Simulation summary

## Pb2MoWO8 (space group I-4), -2% uniaxial strain along [110]
DFT (PBEsol) results
remark: doubtful
hole effective mass mh* harmonically averaged over directions: 1.310 m_e

## ordered Sn0.2Si0.3Ge0.5 (space group C2)
DFT (PBEsol) results
hole effective mass mh* harmonically averaged over directions: 0.102 m_e